formula  space group  functional  electronic density of states near the Fermi level (within about 0.2 eV) [states/eV per atom]
V5Se4  I4/m  GGA-PBEsol  0.699